SCAN gives Ag2AlSn [P-6m2] (remark: doubtful: it includes the strain energy of another functional's geometry) a formation energy per atom of 0.06 eV atom⁻¹.
rev-vdW-DF2 gives GaY2BN4 [Pmm2] a formation energy per atom of -0.72 eV atom⁻¹.
PBEsol gives CoPtCu2 [Pmmm] a formation energy per atom of 0.06 eV atom⁻¹.
PBE+D3(BJ) gives AlB5P6 [Amm2] a formation energy per atom of 0.15 eV atom⁻¹.
PBE gives Hf3GeO8 [P-43m] a formation energy per atom of -3.07 eV atom⁻¹.
LDA gives Y3Sc2AlN6 [P2/m] (remark: doubtful: it includes the strain energy of another functional's geometry) a formation energy per atom of -1.93 eV atom⁻¹.
vdW-DF-C09 gives Al2Rh [P4/mmm] a formation energy per atom of -0.63 eV atom⁻¹.
vdW-DF-C09 gives LaPd5 [P6/mmm] a formation energy per atom of -0.55 eV atom⁻¹.
PBEsol gives In3PAs2 [P63mc] a formation energy per atom of -0.18 eV atom⁻¹.
PBE gives ordered Sn0.25Ge0.25Si0.5O2 [Pm] a formation energy per atom of -1.98 eV atom⁻¹.
r2SCAN+rVV10 gives SrAg2Ge2 [I4/mmm] (remark: doubtful: it includes the strain energy of another functional's geometry) a formation energy per atom of -0.37 eV atom⁻¹.
PBE gives ordered HgS0.5Te0.5 [P3m1] a formation energy per atom of -0.10 eV atom⁻¹.
LAK gives CoCu [P-6m2] (remark: doubtful: it includes the strain energy of another functional's geometry) a formation energy per atom of 0.09 eV atom⁻¹.
AM05 gives AgCuAl2 [P-6m2] a formation energy per atom of -0.09 eV atom⁻¹.
PBE+U predicts that Gd12Ni6Pb [Im-3] has a formation energy per atom of -0.31 eV atom⁻¹.
WC gives Zn2HgSeTe2 [P3m1] a formation energy per atom of -0.27 eV atom⁻¹.
MACE-MPA-0+D3(BJ) (machine-learned potential) predicts that BaPbHf2O6 [Amm2] has a formation energy per atom of -3.20 eV atom⁻¹.
PBEsol predicts that ordered Nb0.5Ta0.5C [P4/mmm] has a formation energy per atom of -0.66 eV atom⁻¹.
PBEsol gives Hf2CN [R-3m] a formation energy per atom of -1.67 eV atom⁻¹.
PBE predicts that Ir4ZrGa3 [Im-3m] has a formation energy per atom of -0.48 eV atom⁻¹.
LDA predicts that InB3N2As2 [Pmm2] (remark: doubtful: it includes the strain energy of another functional's geometry) has a formation energy per atom of 0.32 eV atom⁻¹.
MACE-MPA-0 (machine-learned potential) predicts that BaMgAsCl [P4/nmm] has a formation energy per atom of -1.34 eV atom⁻¹.
AM05 gives ordered In0.2Al0.8Sb [R3m] (remark: doubtful: it includes the strain energy of another functional's geometry) a formation energy per atom of -0.08 eV atom⁻¹.
PBE+U predicts that Gd5V2B7 [Cmmm] has a formation energy per atom of 0.04 eV atom⁻¹.
PBE gives ilmenite sodium metaniobate (remark: doubtful: it includes the strain energy of another functional's geometry) a formation energy per atom of -2.55 eV atom⁻¹. Measurements on NaNbO3 (Pbcm) find a formation enthalpy of -1315.9 kJ/mol (298 K).
PBEsol gives ordered InGa0.5Al0.5O3 [P-6m2] a formation energy per atom of -2.10 eV atom⁻¹.
SevenNet-l3i5+D3(BJ) (machine-learned potential) predicts that CdSnO2 [P4mm] has a formation energy per atom of -1.05 eV atom⁻¹.
PBEsol gives antiperovskite Sr3PbO [Pm-3m] a formation energy per atom of -1.53 eV atom⁻¹.
PBEsol gives TlRbAu2O4 [Amm2] (remark: doubtful) a formation energy per atom of -0.62 eV atom⁻¹.
PET-OMAD-S (machine-learned potential) predicts that Y2CdS4 [I-42d] has a formation energy per atom of -1.67 eV atom⁻¹.
PBEsol predicts that CdZnSn2O6 [R3] has a formation energy per atom of -1.54 eV atom⁻¹.
PBE predicts that HfGeSi2Se8 [P3m1] has a formation energy per atom of -0.09 eV atom⁻¹.